Computed values

Pt$_{3}$NiSi$_{4}$ (010) (space group P2$_{1}$/m, no. 11), 7.1 Å thick
functional: MACE-MPA-0 (machine-learned potential)
specific surface energy: 1.49 J/m²

SnSb2Te4, neutral Te-on-Sn antisite in a sheet, 28-atom cell, from the pure elements
functional: DFT-PBEsol
formation energy: 1.51 eV

SeS$_{2}$ (space group C2, no. 5)
functional: GW (G0W0@PBE)
calculated VBM–CBM gap: 2.20 eV

AlB$_{2}$N$_{3}$ (space group Cm, no. 8), neutral vacancy on the nitrogen sublattice (next to 1 B), 30-atom cell, μ$_{i}$ = μ$_{i}$(pure element)
functional: DFT-PBE
formation energy: 4.15 eV

ScSbSeTe$_{2}$ (space group R3m, no. 160), atomically thin sheet, layer count 1
functional: PET-OMat-S (machine-learned potential)
remark: doubtful: it includes the strain energy of another functional's geometry
ΔE$_{f}$: -0.73 eV/atom

Zn$_{3}$O$_{2}$S (100) (space group Imm2, no. 44), 3.5 Å thick
functional: PBE+D3(BJ)
EA: 3.61 eV

pyrite-type PdSe$_{2}$ (001), 12.4 Å thick
functional: DFT (LDA)
remark: doubtful: it includes the strain energy of another functional's geometry
specific surface energy: 0.64 J/m²

ordered CdSe$_{0.75}$S$_{0.25}$ (space group P$\bar{4}$3m, no. 215)
functional: PET-OMat-S+D3(BJ) (machine-learned potential)
V/N: 27.8 Å^3/atom

ordered Na$_{0.625}$Li$_{0.375}$F (space group I4/mmm, no. 139)
functional: DFT-PBEsol
density: 2.729 g/cc
mean nearest-neighbor separation: 2.185 Å
lattice parameter a: 6.285 Å
c lattice constant: 8.864 Å
average distance from Li to its 6 nearest neighbors: 2.193 Å
average distance from Na to its 6 nearest neighbors: 2.237 Å

InGa3P4 (space group Cm), (010) surface, 3.9 Å film
functional: MACE-MPA-0 (machine-learned potential)
specific surface energy: 0.58 J/m²

SnSiGe2 (space group R3m), neutral Sn-on-Si antisite (site 2 of 2), 32-atom cell
functional: LAK
electronic DOS in a window of about ±0.4 eV centered on the Fermi energy: 0.038 states/eV per atom

corundum-type Ti$_{2}$O$_{3}$ (0001), 4.6 Å thick
functional: SevenNet-0 (machine-learned potential)
specific surface energy: 0.98 J/m²

ordered ZnS$_{0.5}$Se$_{0.5}$ (10$\bar{1}$0) (space group P6$_{3}$mc, no. 186), 10.3 Å thick
functional: PBE+D3
remark: doubtful: it includes the strain energy of another functional's geometry
specific surface energy: 0.65 J/m²

TaVO$_{5}$ (010) (space group P2$_{1}$/m, no. 11), 7.4 Å thick
functional: DFT-PBEsol
mean nearest-neighbor separation: 1.769 Å
geometric slab thickness excluding atomic radii: 6.274 Å
minimum interatomic distance: 1.601 Å

MgNi2O4 (space group I41/a), Mn substituting for Ni, 12.5% Mn
functional: DFT-PBEsol
lattice parameter a: 5.806 Å
c lattice constant: 8.215 Å
average distance from the impurity site to the 6 nearest atoms: 1.901 Å
volume change per atom: 0.550 %

AlBNP (11$\bar{2}$0) (space group P3m1, no. 156), 6.3 Å thick
functional: DFT (r2SCAN)
specific surface energy: 1.39 J/m²

TaMoS$_{4}$ (space group P$\bar{6}$m2, no. 187), vanadium-for-molybdenum substitution, 1/4 substitution
functional: DFT-PBEsol
remark: doubtful: it includes the strain energy of another functional's geometry
energy of substitution: 0.15 eV

CsRbSnCl6 (space group F-43m), neutral Rb vacancy, 36-atom cell
functional: DFT-PBEsol
avg. 1NN radial relaxation around the defect (+ outward, − inward): 0.087 Å
largest displacement magnitude among host-lattice atoms: 0.090 Å

SnSSe (space group P2$_{1}$/m, no. 11), atomically thin sheet, 2 layers thick
functional: r2SCAN+D3(BJ)
ionization energy: 6.40 eV

rock-salt LiCl
functional: SCAN
remark: doubtful
ω$_{max}$(Γ) of the simulation cell: 253.2 1/cm

BaZnAsF (space group P4/nmm, no. 129), neutral vacancy on the arsenic sublattice, 32-atom cell, μ$_{i}$ = μ$_{i}$(pure element)
functional: DFT-PBE
remark: doubtful: it includes the strain energy of another functional's geometry
formation energy: 3.04 eV

4H-SnS$_{2}$ (space group P6$_{3}$mc, no. 186), atomically thin sheet, 2 layers thick
functional: r2SCAN+rVV10
ionization energy: 7.03 eV
measured: SnS2 (P-3m1): ionisation energy 6.44 eV (single crystal, 300 K, slight surface contamination, possible band bending, XPS)

ordered Ta$_{0.5}$Nb$_{1.5}$Se$_{8}$I (space group I222, no. 23)
functional: DFT-PBEsol
formation energy referenced to the I422 phases of Ta$_{2}$Se$_{8}$I and Nb$_{2}$Se$_{8}$I: -0.663 meV/atom

GeCrTe3, Ga substituting for Cr in a sheet, 1 in 6
functional: DFT-PBE
net spin magnetisation per cell: 15 μ_B
maximum spin magnetic moment on a single atom: 2.801 μ_B

ordered W$_{0.5}$Mo$_{0.5}$S$_{2}$, atomically thin sheet, with +1% equibiaxial strain applied in the sheet plane
functional: DFT-PBEsol
ionization energy: 5.85 eV

Ba$_{3}$SnTi$_{2}$O$_{9}$ (space group Cmm2, no. 35), neutral vacancy on the barium sublattice (site 2 of 2), 30 atoms per supercell
functional: DFT-PBE
remark: doubtful
net spin magnetisation per cell: 0.004 μ_B

monoclinic BiGeSbTe4 (space group C2/m), neutral oxygen interstitial defect, simulation box of 42 atoms
functional: DFT (r2SCAN)
calculated largest eigenvalue gap in the neighborhood of the Fermi level: 0.584 eV
calculated HOMO-LUMO gap: 0.584 eV
measured: undoped BiGeSbTe4 (trigonal, R-3m): band gap 0.2 eV

GeHfSiO$_{6}$ (space group P1, no. 1)
functional: hybrid DFT (HSE06)
calculated VBM–CBM gap: 6.31 eV

VNbO$_{4}$ (100) (space group P$\bar{4}$2$_{1}$m, no. 113), 7.0 Å thick
functional: DFT-PBEsol
net magnetization: 0.22 μB/atom

ordered Mg$_{0.2}$Zn$_{0.8}$O (space group Cm, no. 8)
functional: PBE+D3(BJ)
directionally averaged hole effective mass (harmonic mean): 0.561 m_e

Pb6S5Se (space group P2/m), (110) surface, 7.4 Å film
functional: DFT-PBE
ionization energy: 5.10 eV

FeCo$_{2}$Se$_{4}$ (001) (space group C2/m, no. 12), 10.7 Å thick
functional: DFT-PBE
net magnetization: 0.12 μB/atom